| crystal | symmetry | functional | result |
|---|---|---|---|
| triclinic Mn4Al11 (110) | #2 | DFT-r2SCAN | work function 4.36 eV |
| monoclinic Sr2P2S6 | #14 | HSE06, with r²SCAN's spin-orbit correction | computed absorber energy bandgap (Eg) in the photodiode 4.27 eV |